First-principles data

| crystal | symmetry | theory | remark | result |
|---|---|---|---|---|
| W4S3Se4Te | Cm | r²SCAN+rVV10 | doubtful: it includes the strain energy of another functional's geometry | formation energy per atom -0.7 eV/atom |
| Rh | Fm-3m | DFT (r2SCAN) | - | average DOS within approximately ±0.4 eV of the Fermi level 1.343 states/eV per atom |